First-principles data

HSE predicts that Ni3Sn-type MoRh3 (remark: doubtful: it includes the strain energy of another functional's geometry) has a formation energy of -0.31 eV/atom.

r²SCAN predicts that a neutral C vacancy (site 4 of 4) in GeSi3C3Sn in C2 (32-atom cell, from the pure elements) has a formation energy of 2.55 eV.

PBEsol+DMFT predicts that the (10-10) face of LaPtPdIn in P63mc (film thickness 4.0 Å) has a largest lasting moment of a d shell in the paramagnet of 0.014 μB, a largest instantaneous moment of a d shell of 0.718 μB and a mass enhancement of the quasiparticles of 1.005.

DFT-LDA predicts that a neutral O monovacancy in HfZr2O in Pnna (relative to the pure elements, supercell of 32 atoms) (remark: doubtful: it includes the strain energy of another functional's geometry) has a formation energy of 6.60 eV.

GGA-PBEsol predicts that the (100) face of NdIrSi3 in I4mm (film thickness 8.4 Å) has a computed band gap of 0.00 eV.

HSE predicts that W at the As position in Cu3AsS4 in Pmn21 (1 in every 4 substituted) (remark: doubtful: a missing or small moment may come from starting with too little spin, or none) has a computed gap between filled and empty levels of 0.000 eV.

GGA-PBEsol predicts that W at the Nb position in CrTa2NbC4 in R3m (1 in every 4 substituted) has a density of states within about 0.4 eV of the Fermi level of 0.431 states/eV per atom, a spin polarisation near the Fermi level of 16.43 %, a net spin moment of the cell of 6.208 μB and a largest spin moment on one atom of 1.604 μB.

HSE gives a neutral vanadium monovacancy in VCo4Al5 in P4/mmm (supercell size: 40 atoms) a density of states within about 0.4 eV of the Fermi level of 0.248 states/eV per atom.

SevenNet-l3i5 (machine-learned potential) predicts that Au3Ag in P63/mmc has a formation energy of -0.03 eV/atom.

GGA-PBEsol gives Pb at the Ag position (site 2 of 2) in Ag3NbSe2Te2 in Cmm2 (1 in every 12 substituted) (remark: doubtful: the moment doesn't fit the electron count, so bands are partly filled on this k-mesh) a net spin moment of the cell of 0.539 μB and a largest spin moment on one atom of 0.080 μB.

GGA-PBEsol predicts that a neutral Cr-on-Tl antisite in Tl2Cr2PbO8 in R-3m (supercell size: 26 atoms) has a net spin moment of the cell of 5 μB and a largest spin moment on one atom of 2.415 μB.

r²SCAN predicts that Cd substituting for In in In2Se in P-3m1 (1 in 18) has a lattice constant a of 4.147 Å, a lattice constant c of 5.489 Å, a mean distance from the doped site to its 6 nearest neighbours of 3.005 Å and a change in volume per atom of -1.538 %.

r²SCAN gives Sb at the Si position in monoclinic Pt3Si (1 in every 8 substituted) a lattice constant a of 7.780 Å, a lattice constant b of 7.864 Å, a lattice constant c of 5.436 Å, a mean distance from the doped site to its 6 nearest neighbours of 2.599 Å and a change in volume per atom of 1.891 %.

GGA-PBEsol predicts that strontium monofluorophosphate (SrPO3F) in P21/c has a volume of 13.6 Å³/atom.

HSE predicts that the (10-10) face of Sc3Pt3CuGe2 in P-62m (film thickness 22.7 Å) has a density of states within about 0.2 eV of the Fermi level of 0.396 states/eV per atom.

PBEsol+DMFT gives a neutral Ni-on-Al antisite (next to 6 Al, 4 Cu and 4 Ni) in CoNi2CuAl4 in P4mm (supercell size: 32 atoms) a largest lasting moment of a d shell in the paramagnet of 0.269 μB and a largest instantaneous moment of a d shell of 1.317 μB.